[r2SCAN ΔSCF on r2SCAN+rVV10 geometries] bare monoclinic HfO2(-111), F atom (in C5HF6O2; bonded to C; F-C 1.33 Å; one of 2 alike) of reacted hexafluoroacetylacetone (enol) (split into C5HF6O2 (on Hf) and H (on O)), coverage 0.76 per nm² (remark: not checked against measurements; other products may be lower): F 1s chemical shift relative to F bonded to C in gas-phase Hhfac, mean over 3 alike atoms = -0.51 eV, initial-state part of the F 1s shift (relative to F bonded to C in gaseous Hhfac, a mean over 3 such atoms) = 0.60 eV, final-state (screening) part of the F 1s shift (relative to F bonded to C in gaseous Hhfac, a mean over 3 such atoms) = -1.11 eV
[r2SCAN ΔSCF on r2SCAN+rVV10 geometries] bare monoclinic ZrO2(-111), F atom (bonded to H, and to Zr of the surface; donating an H bond to O) of intact adsorbed HF, coverage 0.75 per nm² (remark: not checked against measurements; at best metastable, as a reacted form is lower): F 1s binding energy shift relative to F bonded to H in gas-phase HF = -3.31 eV, initial-state term of ΔEB(F 1s) relative to F attached to H in HF gas = -0.39 eV, final-state effect on the F 1s core-electron binding energy shift from F bonded to H in gaseous HF = -2.92 eV
[PBEsol ΔSCF on r2SCAN+rVV10 geometries] pristine GaAs (110) facet, F atom (bonded to B; F-B 1.34 Å) of intact adsorbed BF3, 0.74 nm⁻² coverage (remark: not checked against measurements): F 1s binding energy shift relative to F bonded to B in gas-phase BF3 = -3.86 eV